Simulation summary

## thermal ALD of TiSi2 on Si-terminated C54-TiSi2(111) from Ti(N(CH3)2)3Cp, then SiH3Cl, doses: 10 Pa for 2 s then 100 Pa for 10 s, with 5 s purges
a mean-field microkinetic model on optB88-vdW//rev-vdW-DF2 (worse than guessing on published processes) results
remark: this model missed its lab check; the model has no sink for the precursor's carbon, so any that stays limits growth; saturation is unsure, as dense layers rebuild the surface; no growth of TiSi2, with solid SiC favoured; that may be false, as this functional puts deposition too far uphill
net Si GPC at 100 °C: 0.00 atoms/nm²
net Ti GPC at 100 °C: 0.00 atoms/nm²
net Si GPC at 200 °C: 0.00 atoms/nm²
net Ti GPC at 200 °C: 0.00 atoms/nm²
net Si GPC at 300 °C: 0.00 atoms/nm²
net Ti GPC at 300 °C: 0.00 atoms/nm²